| Formula | Symmetry | Functional | Remark | Enthalpy of mixing ΔH_mix from the P63/mmc end members BaVSe3 and PbVSe3 [meV per atom] |
|---|---|---|---|---|
| BaPbV2Se6 | P-6m2 | PET-OMat-S (machine-learned potential) | doubtful: the cell and its end members may not have kept one structure | -1.146 |